Calculated properties

[r²SCAN] Ba2PtZn3(001) (space group Fmmm, No. 69), terminated by 2 Ba, with 2 Zn beneath: work function Φ = 2.19 eV
[HSE06] BaCaCuO3 (space group C2/m), (11-1) surface, ending in Ba over O, from the bulk band edges: electron affinity (EA) = 1.22 eV
[r²SCAN] ScRuP (space group P-62m, No. 189), neutral Ru vacancy (V(Ru)), ruthenium chemical potential at its upper limit: formation energy E_f = 1.36 eV
[r²SCAN+rVV10] RbCeTe2 (space group R-3m), (10-11) surface, ending in half a plane of Rb over Te: outward displacement of the outermost Rb atoms relative to the slab centre = 0.04 Å